First-principles data

DFT (PBEsol) run on Zr4AuAlN2 (space group P-6m2) finished: DOS near EF (about ±0.2 eV) = 0.509 states/eV per atom, shear modulus (VRH average) = 74.67 GPa, VRH-averaged elastic modulus E = 193.9 GPa, elastic stiffness c11 = 261.0 GPa, elastic stiffness c12 = 101.8 GPa, elastic stiffness c13 = 110.7 GPa